We ran MACE-MPA-0 (machine-learned potential) on PbIn [I-4m2] and found that its volume per atom is 30.8 Å³ per atom. When InGa2As3 [Imm2] (+4.5% uniaxial strain along [001]) is calculated with SevenNet-0 (machine-learned potential) (remark: without LO-TO splitting), the ω_max(Γ) is 211 cm⁻¹. We ran DFT (PBE) on KCoF₃ [P4/mmm] and found that its lattice parameter a is 4.077 angstrom, its lattice constant c is 8.287 angstrom, its ρ is 3.738 g/cm^3 and its average nearest-neighbor distance ⟨d_NN⟩ is 2.214 angstrom. Experiment gives KCoF3 (cubic perovskite, Pm-3m) a density of 3.821 g/cm³ (298 K, X-ray density). When WNBr [Cmmm] is calculated with DFT (PBE), the DOS within ~0.2 eV of E_F is 0.668 states/eV per atom.